formula & space group & case & theory & result \\
\hline
Cu3Au-type PdCu$_3$ & - & In dopant on a Cu site (In$_{\mathrm{Cu}}$), 1 in every 24 substituted & SOGGA & DOS within ~0.4 eV of E$_F$ 0.325 states/eV per atom \\
CsHf$_2$Br$_9$ & P2/c & S dopant on a Br site (S$_{\mathrm{Br}}$) (site 2 of 5), 1 in every 36 substituted & DFT (PBEsol) & net spin magnetization integrated over the cell 1 μ_B; largest local magnetic moment (spin contribution) 0.520 μ_B \\